cubic TiCrTc2 [#225]
functional: r²SCAN
mean imaginary relative permittivity ε″ due to interband transitions in the 800–2500 nm range: 92.2
spectrally averaged (700–1350 nm) volume-normalised absorption of a small nanosphere in water: 2.6 μm² per μm³
spectrally averaged (400–700 nm) volume-normalised absorption of a small nanosphere in water: 8.2 μm² per μm³

tetragonal Pd4S [#114]
functional: r²SCAN
mean imaginary relative permittivity ε″ due to interband transitions in the 800–2500 nm range: 39.7
spectrally averaged (700–1350 nm) volume-normalised absorption of a small nanosphere in water: 6.0 μm² per μm³
spectrally averaged (400–700 nm) volume-normalised absorption of a small nanosphere in water: 16.4 μm² per μm³

hexagonal MgTi2WN4 [#194]
functional: r²SCAN
mean imaginary relative permittivity ε″ due to interband transitions in the 800–2500 nm range: 31.2
spectrally averaged (700–1350 nm) volume-normalised absorption of a small nanosphere in water: 12.2 μm² per μm³
spectrally averaged (400–700 nm) volume-normalised absorption of a small nanosphere in water: 13.5 μm² per μm³

MnSn2Sb3Te2 [R-3m]
functional: r²SCAN
mean imaginary relative permittivity ε″ due to interband transitions in the 800–2500 nm range: 55.1
spectrally averaged (700–1350 nm) volume-normalised absorption of a small nanosphere in water: 2.2 μm² per μm³
spectrally averaged (400–700 nm) volume-normalised absorption of a small nanosphere in water: 7.0 μm² per μm³

Sm4MgRh [F-43m]
functional: r²SCAN
mean imaginary relative permittivity ε″ due to interband transitions in the 800–2500 nm range: 46.3
spectrally averaged (700–1350 nm) volume-normalised absorption of a small nanosphere in water: 5.4 μm² per μm³
spectrally averaged (400–700 nm) volume-normalised absorption of a small nanosphere in water: 16.2 μm² per μm³

tetragonal NbMo2Al [#91]
functional: r²SCAN
mean imaginary relative permittivity ε″ due to interband transitions in the 800–2500 nm range: 59.9
spectrally averaged (700–1350 nm) volume-normalised absorption of a small nanosphere in water: 3.6 μm² per μm³
spectrally averaged (400–700 nm) volume-normalised absorption of a small nanosphere in water: 9.4 μm² per μm³

Cu3Au-type ZrIr3
functional: r²SCAN
mean imaginary relative permittivity ε″ due to interband transitions in the 800–2500 nm range: 36.9
spectrally averaged (700–1350 nm) volume-normalised absorption of a small nanosphere in water: 4.8 μm² per μm³
spectrally averaged (400–700 nm) volume-normalised absorption of a small nanosphere in water: 9.7 μm² per μm³

Ba3LaIr [P4/mmm]
functional: r²SCAN
mean imaginary relative permittivity ε″ due to interband transitions in the 800–2500 nm range: 27.4
spectrally averaged (700–1350 nm) volume-normalised absorption of a small nanosphere in water: 7.8 μm² per μm³
spectrally averaged (400–700 nm) volume-normalised absorption of a small nanosphere in water: 25.3 μm² per μm³

rhombohedral ZnAl [#166]
functional: r²SCAN
mean imaginary relative permittivity ε″ due to interband transitions in the 800–2500 nm range: 57.1
spectrally averaged (700–1350 nm) volume-normalised absorption of a small nanosphere in water: 1.3 μm² per μm³
spectrally averaged (400–700 nm) volume-normalised absorption of a small nanosphere in water: 3.6 μm² per μm³

monoclinic Ca7LaPt2 [#5]
functional: r²SCAN
mean imaginary relative permittivity ε″ due to interband transitions in the 800–2500 nm range: 36.3
spectrally averaged (700–1350 nm) volume-normalised absorption of a small nanosphere in water: 6.5 μm² per μm³
spectrally averaged (400–700 nm) volume-normalised absorption of a small nanosphere in water: 55.7 μm² per μm³

hexagonal Li2PtIn [#194]
functional: r²SCAN
mean imaginary relative permittivity ε″ due to interband transitions in the 800–2500 nm range: 16.8
spectrally averaged (700–1350 nm) volume-normalised absorption of a small nanosphere in water: 6.7 μm² per μm³
spectrally averaged (400–700 nm) volume-normalised absorption of a small nanosphere in water: 32.5 μm² per μm³

monoclinic Hf3ZrO [#8]
functional: r²SCAN
mean imaginary relative permittivity ε″ due to interband transitions in the 800–2500 nm range: 36.8
spectrally averaged (700–1350 nm) volume-normalised absorption of a small nanosphere in water: 4.7 μm² per μm³
spectrally averaged (400–700 nm) volume-normalised absorption of a small nanosphere in water: 13.6 μm² per μm³

tetragonal SnSbTe [#129]
functional: r²SCAN+rVV10
mean imaginary relative permittivity ε″ due to interband transitions in the 800–2500 nm range: 57.7
spectrally averaged (700–1350 nm) volume-normalised absorption of a small nanosphere in water: 2.4 μm² per μm³
spectrally averaged (400–700 nm) volume-normalised absorption of a small nanosphere in water: 8.4 μm² per μm³

orthorhombic In6Ga [#57]
functional: r²SCAN
mean imaginary relative permittivity ε″ due to interband transitions in the 800–2500 nm range: 104.0
spectrally averaged (700–1350 nm) volume-normalised absorption of a small nanosphere in water: 1.0 μm² per μm³
spectrally averaged (400–700 nm) volume-normalised absorption of a small nanosphere in water: 4.6 μm² per μm³

cubic CaPt4Sn12 [#204]
functional: r²SCAN
mean imaginary relative permittivity ε″ due to interband transitions in the 800–2500 nm range: 58.0
spectrally averaged (700–1350 nm) volume-normalised absorption of a small nanosphere in water: 5.1 μm² per μm³
spectrally averaged (400–700 nm) volume-normalised absorption of a small nanosphere in water: 13.8 μm² per μm³

hexagonal Zr8S [#193]
functional: r²SCAN
mean imaginary relative permittivity ε″ due to interband transitions in the 800–2500 nm range: 52.3
spectrally averaged (700–1350 nm) volume-normalised absorption of a small nanosphere in water: 4.1 μm² per μm³
spectrally averaged (400–700 nm) volume-normalised absorption of a small nanosphere in water: 13.8 μm² per μm³

orthorhombic Hf4GaC2 [#63]
functional: r²SCAN
mean imaginary relative permittivity ε″ due to interband transitions in the 800–2500 nm range: 22.0
spectrally averaged (700–1350 nm) volume-normalised absorption of a small nanosphere in water: 7.3 μm² per μm³
spectrally averaged (400–700 nm) volume-normalised absorption of a small nanosphere in water: 13.7 μm² per μm³

monoclinic CoNi2Pt2 [#12]
functional: r²SCAN+rVV10
mean imaginary relative permittivity ε″ due to interband transitions in the 800–2500 nm range: 49.5
spectrally averaged (700–1350 nm) volume-normalised absorption of a small nanosphere in water: 3.4 μm² per μm³
spectrally averaged (400–700 nm) volume-normalised absorption of a small nanosphere in water: 12.3 μm² per μm³

Mg3ScTi15N20 [R3m]
functional: r²SCAN
mean imaginary relative permittivity ε″ due to interband transitions in the 800–2500 nm range: 6.8
spectrally averaged (700–1350 nm) volume-normalised absorption of a small nanosphere in water: 19.5 μm² per μm³
spectrally averaged (400–700 nm) volume-normalised absorption of a small nanosphere in water: 12.1 μm² per μm³

orthorhombic CaSn2S4 [#65]
functional: r²SCAN+rVV10
mean imaginary relative permittivity ε″ due to interband transitions in the 800–2500 nm range: 1.6
spectrally averaged (700–1350 nm) volume-normalised absorption of a small nanosphere in water: 14.4 μm² per μm³
spectrally averaged (400–700 nm) volume-normalised absorption of a small nanosphere in water: 12.3 μm² per μm³

trigonal In2AlO2 [#164]
functional: r²SCAN
mean imaginary relative permittivity ε″ due to interband transitions in the 800–2500 nm range: 10.1
spectrally averaged (700–1350 nm) volume-normalised absorption of a small nanosphere in water: 5.8 μm² per μm³
spectrally averaged (400–700 nm) volume-normalised absorption of a small nanosphere in water: 8.3 μm² per μm³

rhombohedral Ag3Mg2O3 [#166]
functional: r²SCAN
mean imaginary relative permittivity ε″ due to interband transitions in the 800–2500 nm range: 10.7
spectrally averaged (700–1350 nm) volume-normalised absorption of a small nanosphere in water: 7.3 μm² per μm³
spectrally averaged (400–700 nm) volume-normalised absorption of a small nanosphere in water: 32.5 μm² per μm³

cubic LaY3BiTe3 [#221]
functional: r²SCAN
mean imaginary relative permittivity ε″ due to interband transitions in the 800–2500 nm range: 3.1
spectrally averaged (700–1350 nm) volume-normalised absorption of a small nanosphere in water: 21.2 μm² per μm³
spectrally averaged (400–700 nm) volume-normalised absorption of a small nanosphere in water: 13.7 μm² per μm³

hexagonal PdCuGe [#189]
functional: r²SCAN
mean imaginary relative permittivity ε″ due to interband transitions in the 800–2500 nm range: 28.9
spectrally averaged (700–1350 nm) volume-normalised absorption of a small nanosphere in water: 5.1 μm² per μm³
spectrally averaged (400–700 nm) volume-normalised absorption of a small nanosphere in water: 20.7 μm² per μm³